When LaAuSn [F-43m] is calculated with r2SCAN, the shear modulus is 30 GPa and the Young's modulus is 80 GPa. When CoTe2 [Pnma] is calculated with r2SCAN, the shear modulus is 38 GPa and the Young's modulus is 95 GPa. When TiSe [#194] is calculated with r2SCAN, the shear modulus is 82 GPa and the Young's modulus is 201 GPa. When KSbSe2 [C2/c] is calculated with r2SCAN, the shear modulus is 8 GPa and the Young's modulus is 21 GPa. We ran r2SCAN+rVV10 on CuAu3Ga2Al2Te8 [P-4] and found that its shear modulus is 22 GPa and its Young's modulus is 58 GPa. When YIn4GaN6 [Pmc21] is calculated with r2SCAN, the shear modulus is 55 GPa and the Young's modulus is 145 GPa. We ran r2SCAN on Se6S2 [#14] and found that its shear modulus is 3 GPa and its Young's modulus is 8 GPa. We ran r2SCAN+rVV10 on Ti2AlO [P63/mmc] and found that its shear modulus is 111 GPa and its Young's modulus is 273 GPa. We ran r2SCAN+rVV10 on Na6Li16CaP8 [#225] and found that its shear modulus is 31.3 GPa and its Young's modulus is 75.8 GPa. We ran r2SCAN on Mg4RhPt [I422] and found that its shear modulus is 36 GPa and its Young's modulus is 93 GPa. We ran r2SCAN on LiGa2Al3O8 [#212] and found that its shear modulus is 117 GPa and its Young's modulus is 296 GPa. When downeyite (SeO2) is calculated with r2SCAN, the shear modulus is 13 GPa and the Young's modulus is 33 GPa.